Simulation summary

Q: What does PBEsol on HSE06 geometries give for a pair made of a vacant aluminum site and fluorine on the oxygen site in sapphire (aluminium oxide) (charge -1, spin 1/2, about C1 symmetry, nucleus: Al with 6 O at 1.75 to 2.08 Å, 1.94 Å from the atom with the most spin)?
A: The ²⁷Al quadrupolar coupling constant is -5.24 MHz and the integrated spin magnetization in the atom's Voronoi volume is -0.004 electrons.